{"compound": "PSG with a 1:8 P:Si atomic ratio (modeled as Si₃₂P₄O₇₄)", "system": "reaction P=O + HCl → P(Cl)-OH of one molecule with one P=O bond, at one 1.45 Å bond picked as typical, with the attacked P bonded to O at 1.45, O at 1.55, O at 1.55 and O at 1.59 Å, and the double bond's O to 1 P, with the molecule beside it, before it reacts", "method": "r2SCAN+rVV10", "remark": "the glass is a bond-switching model", "Bader effective charge of the P being attacked [e]": 3.79, "Bader net atomic charge q(O) of the double-bond oxygen [e]": -1.47, "q_Bader(Cl of the molecule) [e]": -0.50, "Bader charge on the transferred H atom [e]": 0.46}